DFT results

Within r2SCAN, Dy3BiGe3S12 [Cc] is found to have an enthalpy of formation of -1.2 eV per atom.
KInSnTe4 [Ama2] (temperature: 300) was studied in Boltzmann equation in PET-MAD, on a structure that the potential relaxed and DFT didn't, where its average lattice thermal conductivity at room temperature from the Boltzmann transport equation with a machine-learned potential equals 0.88 W/(m·K), its phonon thermal conductivity in the direction of highest conductivity at room temperature from Boltzmann transport calculations with an ML potential equals 1.86 W/(m·K), its lowest directional lattice thermal conductivity at room temperature from the Boltzmann transport equation with a machine-learning interatomic potential equals 0.37 W/(m·K), its max-to-min anisotropy ratio of the phonon thermal conductivity at room temperature from BTE calculations with a machine-learned force field equals 5.04, its average lattice thermal conductivity without isotope scattering at room temperature from the Boltzmann transport equation with a machine-learned interatomic potential equals 0.89 W/(m·K) and its mean ratio of phonon linewidth to phonon frequency at room temperature from the Boltzmann equation with MLIP force constants equals 4.1 %.